Simulation summary

zinc-blende SiGe (space group F-43m), (110) surface, 9.9 Å film, hydrogen-capped by RPBE → ionization potential 4.54 eV
Li₂SeO₄ (space group Cmcm) by SevenNet-0 (machine-learned potential) → E_form -1.42 eV atom⁻¹; vs measured: Li2SeO4 (R-3): formation enthalpy -1127.7 kJ/mol (single crystal, 298.15 K, solution calorimetry)